Calculated properties

rev-vdW-DF2 predicts that the surface reaction CF4_ads → CF3_ads + F_ads on single-crystal Ir(100) has a C–F distance in the transition state, breaking bond of 2.36 angstrom, a rigid-slab imaginary frequency at the first-order saddle point, given as a positive number of 103 1/cm, a q_ads(TS), net Bader charge of -0.44 e and a ΔZPE‡ (forward) of -0.09 eV. rev-vdW-DF2 gives CF dissociation (CF* → C* + F*) on Ru(0001) with atomic carbon preadsorbed at 3.9 nm⁻² (surface cell area 1.02 nm²) (remark: the layer rearranges into a higher form than its reference, and a lower one may exist; the search may have missed a lower arrangement of the layer) a C–F distance in the transition state, breaking bond of 1.87 angstrom, a rigid-slab imaginary frequency at the first-order saddle point, given as a positive number of 221 1/cm, a q_ads(TS), net Bader charge of -0.85 e and a ΔZPE‡ (forward) of -0.04 eV.